Calculated properties

* AuAgF6 (space group #149): DFT-HSE06 theoretical energy gap 1.48 eV
* Rb2Au6Se3S (space group #8): PET-MAD-S 1.6 (machine-learned potential) lowest zone-centre optic mode frequency (negative when imaginary) 21.52 1/cm